First-principles data

Task: estimate the r2SCAN result for Mn2CoSn [Imm2].
Answer: E_f -0.03 eV/atom

Task: estimate the r2SCAN result for the (10-13) surface of Hf2CoCuSn2 [P3m1] (no spin).
Answer: surface energy 1.79 J/m2

Task: estimate the r2SCAN result for MnPd2 [Pnma].
Answer: bulk elastic modulus 154 GPa

Task: estimate the r2SCAN result for Tc2MnSi [Fm-3m].
Answer: crystal density 8.96 g/cm^3, energy above the lowest-energy combination of other phases -100 meV atom⁻¹, E_coh 5.53 eV/atom and D(EF) 0.47 per eV per atom

Q: What does r²SCAN+DMFT at 600 K with a fixed double counting give for Mn3Fe3Ga2 [Pmmm]?
A: The magnetic-ion contribution to the states at the poorer edge of the DMFT gap (0 if there is no gap or a wide band sets it) is 0.00 % and the mean long-time local moment on manganese in dynamical mean-field theory is 2.67 Bohr magnetons.

Q: What does r²SCAN+rVV10 give for the (001) surface of KZrS2F [P21/m]?
A: The E_vac − E_VBM is 6.07 eV.

Task: estimate the r2SCAN result for the (201) surface plane of potassium chlorite (KClO2) [Cmcm] (remark: may be polar).
Answer: surface energy 0.14 J/m2

Q: What does HSE06, with r²SCAN's spin-orbit correction give for Ag2S3 [C2/c] (light: 405, lifetime: 1, gap: HSE06, bands: semilocal) (remark: relaxed again to a b axis 11% shorter than its try's)?
A: The calculated absorber band gap in the cell is 2.20 eV.

Q: What does GW (G0W0 from r²SCAN) give for zinc pyroarsenate (Zn2As2O7) [Fd-3m]?
A: The calculated band-gap energy is 3.34 eV.

Q: What does r2SCAN give for Th2NiZnGe2 [Pmm2]?
A: The average volume per atom is 21.0 Å³ per atom.

Q: What does r²SCAN with spin-orbit coupling in second variation give for Y6MnBi2 [P-62m]?
A: The orbital moment mL of the most magnetic atom calculated with r²SCAN is -0.003 Bohr magnetons.

Task: estimate the DFT (HSE06) result for Mg3NiO4 [R-3m] (start: HSE06).
Answer: HSE06 band gap before the G0W0 quasiparticle correction 5.19 eV

Q: What does r2SCAN give for WSi [P4/nmm]?
A: The E_f is -0.23 eV/atom.

Q: What does r²SCAN+rVV10 give for Cs2SnO2 [P-1]?
A: The average volume per atom is 27.3 Å³ per atom.

Task: estimate the r2SCAN result for α-zinc(II) chloride.
Answer: shear modulus μ 7 GPa and E 17 GPa

Task: estimate the r2SCAN result for LiCuO [I4/mmm].
Answer: crystal density 4.25 g/cm^3, energy above the lowest-energy combination of other phases -8 meV atom⁻¹ and E_coh 4.06 eV/atom

Q: What does r²SCAN+U give for LiFeGeO4 [Imma]?
A: The crystal density is 4.65 g/cm^3 and the energy above the lowest-energy combination of other phases is 20 meV atom⁻¹.

Q: What does r²SCAN+rVV10 give for the (101) surface plane of calcium monoaluminate (CaAl2O4) [P2_1/m]?
A: The surface energy is 1.39 J/m2.

Task: estimate the the RPA on formation and cohesion (on r²SCAN's orbitals) result for Sc5Al [P2_1/m].
Answer: formation energy E_f at the RPA level -0.158 eV/atom and RPA cohesive energy 3.98 eV/atom

Q: What does r²SCAN+rVV10 give for kalicinite (potassium acid carbonate)?
A: The crystal density is 2.28 g/cm^3, the energy above the lowest-energy combination of other phases is -42 meV atom⁻¹ and the E_coh is 4.92 eV/atom.
Experimentally, it has a density of 2.2 g/cm³.

Task: estimate the r²SCAN+D4 result for the (101) surface plane of C4S2F12 [P2_1/c].
Answer: surface energy 0.08 J/m2

Task: estimate the r2SCAN result for HfV2H4 [I4_1/a].
Answer: E_f -0.35 eV/atom

Q: What does an optimally tuned hybrid (PBE-based, with a spin-orbit correction) give for dilead trioxide (Pb2O3) [P2_1/c]?
A: The calculated difference between the minimum direct gap and the fundamental gap with the optimally tuned hybrid functional is 0.15 eV.

Task: estimate the r²SCAN+U result for LaBi3Ni4O12 [P1].
Answer: crystal density 8.38 g/cm^3 and energy above the lowest-energy combination of other phases 36 meV atom⁻¹